DFT results

Q: What does DFT-PBEsol give for PtCu3Al6 in Pm, no. 6 (+2% uniaxial strain along [001])?
A: The lattice constant a is 5.003 angstrom, the cell length b is 4.115 angstrom, the cell parameter along the c axis is 7.310 angstrom, the crystallographic density D_x is 6.041 g/cc, the mean nearest-neighbour (NN) spacing is 2.467 angstrom and the minimum first-shell coordination distance d_min of Pt is 2.473 angstrom.